First-principles data

[r2SCAN+rVV10] orthorhombic Ge4S3Se (Pmm2) (remark: doubtful): harmonic average of the effective mass of holes over crystal directions = 0.125 m0
[DFT (PBEsol)] rhombohedral Al2O6PbZr (R32): harmonic average of the effective mass of holes over crystal directions = 1.234 m0
[mTASK] orthorhombic Cd3HgS4 (Pmm2): harmonic average of the effective mass of holes over crystal directions = 0.397 m0
[DFT (PBEsol)] Rb4BeAsP (R3m), on the lattice of Cs4BeAsP: harmonic average of the effective mass of holes over crystal directions = 1.948 m0
[DFT (PBEsol)] orthorhombic Ba2BiLi2Sb (Imma), (001) plane strained biaxially by +2%, remaining dimensions unchanged (remark: doubtful: the gap is so narrow that the bands may be inverted): harmonic average of the effective mass of holes over crystal directions = 0.145 m0
[hybrid DFT (HSE06)] trigonal BeMn2Se2Te (P3m1) (remark: not the ground state): harmonic average of the effective mass of holes over crystal directions = 0.328 m0, highest spin magnetic moment among all atomic sites = 4.539 Bohr magnetons
[DFT (r2SCAN)] rhombohedral F6Na8S (R-3) (remark: doubtful): harmonic average of the effective mass of holes over crystal directions = 6.629 m0
[r2SCAN+rVV10] rhombohedral In2O6PbSn (R-3) (remark: doubtful): harmonic average of the effective mass of holes over crystal directions = 1.396 m0
[DFT (r2SCAN)] CaAl2Po4 (I422): harmonic average of the effective mass of holes over crystal directions = 0.207 m0
[DFT (r2SCAN)] orthorhombic Mg4SSe2Te (C222): harmonic average of the effective mass of holes over crystal directions = 1.321 m0
[DFT (r2SCAN)] monoclinic calcium selenite (P21/c) (remark: doubtful): harmonic average of the effective mass of holes over crystal directions = 3.646 m0
[HSE06+D3] triclinic C8H7BrO2 (P-1) (remark: doubtful): harmonic average of the effective mass of holes over crystal directions = 3.613 m0
[DFT (LDA)] monoclinic C4H4O2 (P21), at 1.5 GPa (remark: doubtful): harmonic average of the effective mass of holes over crystal directions = 2.584 m0
[DFT (r2SCAN)] hexagonal AsLiSr (P63/mmc): harmonic average of the effective mass of holes over crystal directions = 0.285 m0
[DFT (PBEsol)] triclinic OSY (P1): harmonic average of the effective mass of holes over crystal directions = 1.564 m0, E_rel (reference: Cm ordering, 82% unlike pairs) = -144.2 meV/atom
[GLLB-SC] Sr4SeTe3 (Cmmm), +2.4% uniaxial strain along [100], other dimensions held: harmonic average of the effective mass of holes over crystal directions = 0.497 m0
[DFT (r2SCAN)] Se3Sn4Te, two-dimensional (2D) nanosheet, in-plane εxx = εyy = +1.5%: harmonic average of the effective mass of holes over crystal directions = 0.281 m0, elastic strain energy = 2.868 meV/atom, average in-plane stress (tensile positive) = 0.617 N/m
[N12] K2H4CoTe2O10 (P-1) (remark: doubtful): harmonic average of the effective mass of holes over crystal directions = 2.271 m0
[DFT (PBEsol)] α-BaCu2Se2: harmonic average of the effective mass of holes over crystal directions = 0.281 m0
[LDA+SOC] cubic argon (Im-3m), at 2 GPa (remark: doubtful): harmonic average of the effective mass of holes over crystal directions = 1.942 m0
[rVV10] C18H14O2Se2 (P-1), -0.75% biaxial strain in the (010) plane (remark: doubtful): harmonic average of the effective mass of holes over crystal directions = 1.319 m0
[DFT (LDA)] orthorhombic C4H6I2N2Zn (Cmcm), at 8 GPa (remark: doubtful): harmonic average of the effective mass of holes over crystal directions = 0.582 m0
[DFT (LDA)] monoclinic Ag2S4SiZn (Pc): harmonic average of the effective mass of holes over crystal directions = 0.862 m0
[DFT (r2SCAN)] Ca8BiSbTe4Br2 (C222): harmonic average of the effective mass of holes over crystal directions = 0.351 m0